crystal  space group  system  theory  remark  result
alpha-HfNBr  -  at p = 4 GPa  GLLB-SC  -  theoretical energy gap 3.73 eV
ErYHgCd  F-43m  -  DFT-PBEsol  -  DOS within ~0.2 eV of E_F 1.813 states/eV per atom; mean Fermi velocity ⟨v_F⟩ 1.598 10⁵ m/s; spin polarization near E_F -66.09 %; maximum site-projected spin moment 2.422 μB
orthorhombic MoWO6  Amm2, No. 38  +0.8% (001) biaxial strain  DFT-PBE  doubtful  hole conductivity effective mass (directional harmonic mean) 1.664 m₀
1T-PdSe2  P-3m1  -  PET-OMat-S (machine-learned potential)  doubtful: it includes the strain energy of another functional's geometry  heat of formation -0.28 eV/atom
monoclinic Hf4AuAgAl6  C2/m, No. 12  +2% (001) biaxial strain  DFT-PBEsol  doubtful: the average over energy may be far from the value at the Fermi level itself, and can even change the other way  DOS within ~0.4 eV of E_F 0.661 states/eV per atom
Be3CdO4  Pm  -  DFT (LDA)  -  V/N 9.1 A^3/atom
Ge3Si3N8  C2  -2% biaxial strain in the (100) plane  HSE06@PBE  -  theoretical direct gap E_g,dir 4.642 eV
Mg2SnSiN4  I-4  +1.5% uniaxial strain along [100], other dimensions held  DFT-PBE  -  theoretical direct gap E_g,dir 2.264 eV